Simulation summary

[PBEsol+DMFT] Mg2Y3CrS8 (R-3m), P substituting for S (next to 1 Mg and 3 Y), 1 in 16: largest lasting moment of a d shell in the paramagnet = 3.236 μB, largest instantaneous moment of a d shell = 3.430 μB